First-principles data

At the LDA level, V3WB8 (space group P6/mmm) (remark: doubtful: it includes the strain energy of another functional's geometry) shows an energy of mixing from VB2 and WB2 in the P6/mmm structure of -10.21 meV/atom.